{"formula": "amorphous InGaZnO4 with 6.9 OH per nm²", "case": "reaction O-TiCl3* + H2O → O-TiCl2(OH)* + HCl (co-reactant's ligand exchange; following O-H* + TiCl4 → O-TiCl3* + HCl; the grafted Ti is bonded to one O and one OH of the surface), 1.16 nm² cell", "xc": "RPBE//r²SCAN+rVV10", "remark": "r2SCAN+rVV10 missed its lab check on barriers; one patch of a glass that a learned potential made", "activation barrier (largest rise from a minimum to a saddle) [eV]": 0.54, "transition-state energy (relative to the separated reactants) [eV]": 0.55, "reverse barrier (largest rise from a minimum to a saddle) [eV]": 0.38}
{"formula": "Co(0001) (clean surface)", "case": "surface Co atom (bonded to H and 9 Co, and to N of the adsorbate; 0.2 Å above the adsorbate-free surface's top heavy atom) beside the adsorbed product of the step NH3 → NH2* + H* (NH3 dissociates at a bond to H), at a coverage of 1.19/nm²", "xc": "RPBE ΔSCF on r²SCAN+rVV10 geometries", "remark": "its calibration, in a metal, may not carry over; the product may have lower forms; about the mean of a spin-split line", "core-level Co 2p3/2 binding energy (from the Fermi level, calibrated to one measured line) [eV]": 778.22}